Simulation summary

* YIr2In (P63/mmc), +4.5% uniaxial strain along [1-100], other dimensions held: DFT-PBEsol energy relative to the unstrained structure 22.45 meV/atom, stress along the uniaxial loading direction (positive for tension) 8.041 GPa
* Ga4AlBP6 (P3m1): PET-OMat-S (machine-learned potential) lowest Γ-point phonon frequency excluding acoustic modes (imaginary reported as negative) 52.08 1/cm
* YSc$_2$In$_2$N$_5$ (R3m), ε = +1.5% along [0001], all other strain components zero: DFT-r2SCAN mean nearest-neighbor separation 2.321 Å, shortest In–neighbor distance in the first coordination shell 2.338 Å, first-shell In bond distance (max.) 2.358 Å
* InCu3Se2 (C2/m): DFT-r2SCAN mean atomic volume 19.6 Å³ per atom
* C$_4$H$_4$N$_2$O$_3$ (P-1): r2SCAN+D3(BJ) (remark: doubtful) reciprocal of the direction-averaged inverse hole effective mass 4.190 mₑ
* MgCdC$_2$N$_4$ (R-3m): PET-OMat-S (machine-learned potential) lowest Γ-point phonon frequency excluding acoustic modes (imaginary reported as negative) 54.23 1/cm
* Zr$_2$IrNi (Amm2): PET-OMat-S (machine-learned potential) mean atomic volume 17.8 Å³ per atom
* Pb$_2$MgZnS$_4$ (Pm): DFT-PBEsol ΔH$_f$ -0.72 eV/atom
* C$_{12}$H$_{14}$N$_4$O$_6$Zn (P-1), under 2 GPa pressure: HSE06+D3(BJ) theoretical E$_g$ (direct) 4.062 eV
* TaNbN$_2$ (P-3m1): PET-MAD-S 1.6 (machine-learned potential) mean atomic volume 10.8 Å³ per atom
* Mg$_3$Nb$_2$O$_8$ (C2/m), -1% uniaxial deformation along [100]: DFT-r2SCAN first-shell Mg bond distance (max.) 2.097 Å, average transverse strain 0.402 %
* Mo3NbSe8 (P-6m2): rev-vdW-DF2 mean atomic volume 20.8 Å³ per atom
* Pb$_2$CdCl$_6$ (P-31m): DFT (LDA) conduction-band effective mass 0.61 mₑ
* MnRh$_2$Cu$_6$ (C2/m): DFT-PBEsol density of states N(E) averaged over approximately E$_F$ ± 0.2 eV 0.566 states/eV per atom, spin polarisation near the Fermi level 12.12 %, largest local magnetic moment (spin contribution) 3.195 μB
* BaPO$_3$ (Fm-3m): MACE-MPA-0 (machine-learned potential) ΔH$_f$ -1.96 eV/atom
* TaRh$_6$Al$_5$ (Cmmm): SCAN+rVV10 density of states N(E) averaged over approximately E$_F$ ± 0.4 eV 0.543 states/eV per atom